Calculated properties

Calculations on CrFCl2 in Immm, no. 71 (+1% equibiaxial strain in (001)) with vdW-DF-C09 yield a cell volume per atom of 17.7 Å^3/atom.
With PBEsol, we obtain for beta-Sn (+2.25% shear, axes [110] and [001]) a D(E) averaged from about 0.2 eV below to about 0.2 eV above E_F of 0.464 states/eV per atom, a mean Fermi speed of 12.84 10⁵ m/s, a strain energy E_s of 0.844 meV per atom and a stress in shear of 0.459 GPa.
With rVV10, we obtain for ZrTeFI in R3m (on the lattice of ZrTeHI) an isotropic shear modulus μ (Hill approximation) of 21.38 GPa, an E_Hill of 57.48 GPa, an elastic stiffness c11 of 145.0 GPa, an elastic stiffness c12 of 82.60 GPa and an elastic stiffness c13 of 26.11 GPa.
Calculations on AgF2 in Immm, no. 71 ((010) biaxial strain, ε_∥ = +4.5%, ε_⊥ = 0) with vdW-DF-cx yield a D(E) averaged from about 0.2 eV below to about 0.2 eV above E_F of 0.817 states/eV per atom, a mean Fermi speed of 1.615 10⁵ m/s, a strain energy E_s of 28.03 meV per atom and a mean in-plane stress σ_∥ (positive = tensile) of 6.531 GPa.
With SevenNet-0 (machine-learned potential), we obtain for RuCoNi2Al6 in P3m1, no. 156 an elastic stiffness c44 of 37.50 GPa, a Poisson's ratio (Hill) of 0.359, an isotropic aggregate V_P of 6.155 km s⁻¹, a shear sound speed (polycrystalline) of 2.890 km s⁻¹ and a Debye temperature (elastic) of 399.9 K.
Calculations on MoCo6Ti5 in Cmmm with PET-OMat-S (machine-learned potential) (remark: without LO-TO splitting) yield a highest phonon wavenumber at q = 0 (without LO–TO splitting) of 313 cm-1.
With PET-MAD-S 1.6 (machine-learned potential), we obtain for In2Al3As3Bi2 in Imm2, no. 44 (remark: without LO-TO splitting) a highest phonon wavenumber at q = 0 (without LO–TO splitting) of 348 cm-1.
With SevenNet-l3i5 (machine-learned potential), we obtain for ZrNb3Si2 in Fmm2 (+2% biaxial strain in the (010) plane) a cell volume per atom of 17.5 Å^3/atom.
Calculations on HfZrSi4C6 in Cm, no. 8 (+1% equibiaxial strain in (001)) with r2SCAN yield a hole conductivity effective mass (directional harmonic mean) of 0.882 mₑ, a strain energy E_s of 2.292 meV per atom and a mean in-plane stress σ_∥ (positive = tensile) of 3.127 GPa.
Calculations on Pb2Zr3O8 in C2/m, no. 12 with r2SCAN yield a calculated electronic band gap of 3.60 eV.
With PBEsol, we obtain for Y2TiAu6 in P6/mmm (remark: without LO-TO splitting) a highest phonon wavenumber at q = 0 (without LO–TO splitting) of 180 cm-1.
With LAK, we obtain for AgIn3N2Se2 in P-4m2, no. 115 a D(E) averaged from about 0.2 eV below to about 0.2 eV above E_F of 0.122 states/eV per atom.
Calculations on BaOsF6 in R-3, no. 148 with PBEsol yield a lowest zone-centre optic mode frequency (negative when imaginary) of 58.33 cm-1.
With r2SCAN, we obtain for Mn3Ga4 in Immm a D(E) averaged from about 0.2 eV below to about 0.2 eV above E_F of 0.439 states/eV per atom, a near-E_F spin polarization of -23.27 % and a highest spin magnetic moment among all atomic sites of 3.775 Bohr magnetons.
Calculations on HfFe2Al in Fm-3m, no. 225 (uniaxial strain ε = -2% along [110]) with PBEsol yield a net magnetic moment μ of 0.22 μB per atom.
Calculations on HgMoF6 in R-3, no. 148 with r2SCAN yield a calculated lowest direct bandgap of 0.748 eV.
With r2SCAN, we obtain for MgHg3S4 in R3m, no. 160 (+0.8% equibiaxial strain in (0001)) a strain energy E_s of 0.925 meV per atom and a mean in-plane stress σ_∥ (positive = tensile) of 0.760 GPa.
With HSE06, we obtain for CrPtF6 in P-1, no. 2 (antiferromagnetic order between adjacent (001) planes) a calculated electronic band gap of 2.73 eV.
With r2SCAN, we obtain for ZrTiAs2Se2 in Imm2, no. 44 a cell volume per atom of 19.4 Å^3/atom.
With OFR2, we obtain for Ba2ScBiSn2O9 in Cmmm a calculated lowest direct bandgap of 2.422 eV.
Calculations on Cs2LiSbCl6 in Fm-3m with PET-OMAD-S (machine-learned potential) yield an isotropic shear modulus μ (Hill approximation) of 11.65 GPa, an E_Hill of 29.67 GPa, an elastic stiffness c11 of 36.04 GPa, an elastic stiffness c12 of 14.69 GPa, an elastic stiffness c44 of 12.35 GPa and a Poisson's ratio (Hill) of 0.273.
With GLLB-SC, we obtain for Be3ZnTe3S in Imm2, no. 44 (Cm ordering, 42% unlike pairs) a CBM effective mass of 0.27 mₑ.
With DD-RSH-CAM, we obtain for K2ZrBr5Cl in I4mm (on the lattice of Rb2ZrBr5Cl) a calculated lowest direct bandgap of 5.523 eV.
Calculations on MnFe4Al3 in P4/mmm, no. 123 (uniaxial strain ε = -1% along [001]) with r2SCAN (remark: doubtful: it relaxed to a cell whose proportions differ from the given one's by over 8%) yield a D(E) averaged from about 0.2 eV below to about 0.2 eV above E_F of 0.684 states/eV per atom, a near-E_F spin polarization of -40.80 %, a highest spin magnetic moment among all atomic sites of 3.142 Bohr magnetons, a μ_orb of the most magnetic element of 0.012 Bohr magnetons, a strain energy E_s of 1.329 meV per atom and a σ (uniaxial, tension positive) of 2.603 GPa.
Calculations on Al5NAs2P2 in R3m with r2SCAN yield a hole conductivity effective mass (directional harmonic mean) of 0.335 mₑ.
With r2SCAN, we obtain for BaEuAg2Cu2Ge4 in C222, no. 21 (uniaxial strain ε = +1% along [001]) a D(E) averaged from about 0.2 eV below to about 0.2 eV above E_F of 0.538 states/eV per atom, a near-E_F spin polarization of 37.92 %, a highest spin magnetic moment among all atomic sites of 6.830 Bohr magnetons, a strain energy E_s of 0.488 meV per atom and a σ (uniaxial, tension positive) of 0.739 GPa.
Calculations on C6H2B2Cl2O4 in P-1, no. 2 with LDA (remark: doubtful) yield a hole conductivity effective mass (directional harmonic mean) of 2.379 mₑ.
With MACE-MPA-0 (machine-learned potential), we obtain for YSc4AlN6 in P3m1 a lowest zone-centre optic mode frequency (negative when imaginary) of 92.51 cm-1.
With LDA, we obtain for hexagonal WO3 in P6/mmm, no. 191 ((11-20) biaxial strain, ε_∥ = +2%, ε_⊥ = 0) a CBM effective mass of 0.23 mₑ. Experimentally, unstrained WO3 (P21/c) has an electron mass of 0.9 m_e (298 K, approximate value).
With optB88-vdW, we obtain for GeSc2Te4 in I-4m2, no. 119 a ΔH_f of -0.93 eV/atom.
With mBJ, we obtain for LuInCu2Te4 in P2/m (remark: doubtful) a CBM effective mass of 0.18 mₑ.
Calculations on Y2Ge3Si2 in C2/m, no. 12 with r2SCAN yield a D(E) averaged from about 0.2 eV below to about 0.2 eV above E_F of 0.238 states/eV per atom, an isotropic shear modulus μ (Hill approximation) of 37.35 GPa, an E_Hill of 95.12 GPa, a Poisson's ratio (Hill) of 0.273, an isotropic aggregate V_P of 4.749 km s⁻¹ and a shear sound speed (polycrystalline) of 2.653 km s⁻¹.